Calculations on In2CO [P3m1, #156] with optB88-vdW yield an average DOS within approximately ±0.2 eV of the Fermi level of 0.198 states/eV per atom and a Fermi velocity averaged over the Fermi surface of 4.063 10⁵ m/s.
Calculations on In2O [Pn-3m] with r2SCAN+D3(BJ) yield a density of states at the Fermi level of 0.396 states/eV per atom.
With PET-OMAD-S (machine-learned potential), we obtain for NiPd2PtGe4 [Pm, #6] (under biaxial strain of -3% in the (001) plane) a strain energy Es of 16.59 meV atom⁻¹ and an average of the two in-plane principal stresses (tension taken as positive) of -5.984 GPa.
Calculations on Ti2AlKO6 [P4/mmm, #123] with DFT-HSE06 yield a theoretical lowest direct bandgap of 2.677 eV.
Calculations on GaSc3Cu2O8 [R-3m, #166] with DFT-PBE yield a net spin moment of 0.14 μ_B/atom.
Calculations on TaBiPb2O6 [Amm2, #38] ((001) biaxial strain, ε∥ = -2.25%, ε⊥ = 0) with DFT-PBEsol yield an average distance from each atom to its closest neighbor of 2.055 Å, a shortest Ta–neighbor distance in the first coordination shell of 1.853 Å and a longest Ta–X distance (X = first-shell neighbor) of 1.892 Å.
With DFT (LDA), we obtain for defect chalcopyrite In2CdTe4 (ε = +1.6% along [001], all other strain components zero) a harmonic mean of the directional hole effective masses of 0.152 m0.
With DFT-r2SCAN, we obtain for YSc2N3 [Cmcm] (-2.25% uniaxial strain along [010]) a theoretical energy band gap of 0.91 eV.